DFT results

SnSiGe2 [I-42d]; GGA-PBE; atomic volume 25.5 Å^3/atom
Al6P2As3Sb [Cm]; GFN1-xTB (tight binding); atomic volume 22.0 Å^3/atom